At the derived from HSE06, and from the study of a defect (r2SCAN, against HSE06's band edges, with one trapped carrier's self-interaction removed), and from the study of a defect (r2SCAN, against HSE06's band edges) level, interstitial H in In2WO6 [P212121] shows a formation energy of H⁺ with the Fermi level at the H donor level of 0.76 eV.